According to r2SCAN+rVV10, the ligand transfer F* + Hacac → acac* + HF, which hands acac to a top Zr atom (originally bonded to 6 F) on β-phase ZrF4(-111) (A = 1.80 nm² per surface cell) has a r(O-Zr) at the TS, bond formed of 2.13 Å, a r(H-F) at the TS, bond formed of 1.12 Å, a H-O separation at the saddle point (bond broken in the reaction) of 1.24 Å, a F-Zr separation at the saddle point (bond broken in the reaction) of 2.16 Å and a lower bound on the imaginary frequency of the transition state of 396 cm^-1.
At the r2SCAN+rVV10 level, the ligand transfer F* + Hhfac → hfac* + HF, which hands hfac to a top Zr atom (originally bonded to 5 F and 3 O) on ZrO2(-111) (monoclinic, fluorinated surface, 18.0 F/nm²) (A = 1.33 nm² per surface cell) (remark: the starting site has a lower form; the surface is metastable, as it has a lower form) shows a r(O-Zr) at the TS, bond formed of 1.99 Å, a r(H-F) at the TS, bond formed of 0.95 Å, a H-O separation at the saddle point (bond broken in the reaction) of 2.18 Å, a F-Zr separation at the saddle point (bond broken in the reaction) of 2.36 Å and a lower bound on the imaginary frequency of the transition state of 489 cm^-1.